Simulation summary

Au5AgSb in P4/mmm | PET-OMat-S (machine-learned potential) | B0 96 GPa
IrO2 in Pa-3, at 20 GPa | WC | DOS within ~0.4 eV of EF 0.594 states/eV per atom
C6H5FN2 in P-1, No. 2, at 6 GPa | r²SCAN+D4 (remark: doubtful) | hole effective mass mh* harmonically averaged over directions 3.234 mₑ
Zn3SiGe2C3S3 in P31m, No. 157, P31m order with 67% unlike pairs | r2SCAN meta-GGA | volume per atom 14.7 Å^3/atom
CeFe2Mg3 in P6/mmm, No. 191 | DFT (PBEsol) (remark: doubtful) | volume per atom 19.1 Å^3/atom
ZnRh7 in Fm-3m, No. 225 | r2SCAN meta-GGA | B0 259 GPa
HfTa2W8 in C2/m, No. 12, +1.5% uniaxial strain along [001] | DFT (PBEsol) | DOS within ~0.4 eV of EF 0.509 states/eV per atom | E_strained − E_unstrained 3.083 meV/atom | σ (uniaxial, tension positive) 4.130 GPa
La6MoO12 in R-3, No. 148 | DFT (PBEsol) | computed lowest direct bandgap 2.461 eV
NaIn2GaI4 in P2/m, No. 10 | DFT (PBEsol) (remark: doubtful) | hole effective mass mh* harmonically averaged over directions 0.200 mₑ
CrRuFe2P4 in Pm, No. 6 | r2SCAN meta-GGA | volume per atom 12.1 Å^3/atom
CsMg4SbAs2 in P4/mmm, No. 123 | DFT (PBEsol) | formation energy -0.58 eV/atom
Bi2OS2 in P4/nmm, No. 129 | rev-vdW-DF2 | volume per atom 22.0 Å^3/atom